First-principles data

CdZnGe$_{2}$Bi$_{4}$ in I$\bar{4}$, No. 82 (-4.5% biaxial strain parallel to (001)) was studied in r2SCAN meta-GGA (remark: without LO-TO splitting), where its highest-frequency Γ mode without LO–TO splitting equals 193 1/cm. MgSr$_{5}$S$_{6}$ in C2/m, No. 12 (ε = +2.4% along [010], all other strain components zero) was studied in DFT (PBEsol) (remark: without LO-TO splitting), where its highest-frequency Γ mode without LO–TO splitting equals 253 1/cm. Within DFT (PBEsol), TiPtPd2 in P4/mmm (on the lattice of HfPtPd2) (remark: without LO-TO splitting) is found to have a highest-frequency Γ mode without LO–TO splitting of 184 1/cm. HfZr$_{2}$S$_{2}$Se$_{4}$ in P3m1, No. 156 (lattice parameters set to Zr$_{2}$PtS$_{2}$Se$_{4}$ values) was studied in r2SCAN+rVV10 (remark: without LO-TO splitting), where its highest-frequency Γ mode without LO–TO splitting equals 329 1/cm.